Li$_4$(SO$_4$)S (Ima2, no. 46) was studied in HSE06 hybrid DFT, where its calculated band gap equals 5.4 eV.

Within DD-r2SCANH with spin-orbit coupling, M'-LuTaO$_4$ is found to have a calculated band gap of 6.6 eV.

MnO(OH) (Cmc2$_1$, no. 36) was studied in r2SCAN+U+rVV10, where its calculated band gap equals 1.0 eV.

K$_3$Sc$_2$Bi$_3$ (Pmmn, no. 59) was studied in HSE06 hybrid DFT, where its calculated band gap equals 1.0 eV.

Within r2SCAN meta-GGA, Gd$_3$ZrSbAs$_3$ (Pm$\bar{3}$m, no. 221) is found to have a calculated band gap of 0.0 eV.

Cs2NiAs2 (Pnma) was studied in HSE06 hybrid DFT, where its calculated band gap equals 1.8 eV.

Na$_3$Zr$_2$Sn$_2$N$_5$ (P3m1, no. 156) was studied in HSE06 hybrid DFT, where its calculated band gap equals 1.6 eV.

Within HSE06 hybrid DFT, CsAuAs (Cmce, no. 64) is found to have a calculated band gap of 1.1 eV.

Nb5Cu4Si4 (I4/m) was studied in r2SCAN meta-GGA, where its calculated band gap equals 0.0 eV.

HfPd$_2$ (I4/mmm, no. 139) was studied in DFT (PBE), where its calculated band gap equals 0.0 eV.

Within HSE06 hybrid DFT, NaZnF3 (Pnma) is found to have a calculated band gap of 6.4 eV.

Within r2SCAN+rVV10, Cs$_2$Ag$_2$CrS$_4$ (Ibam, no. 72) is found to have a calculated band gap of 0.8 eV.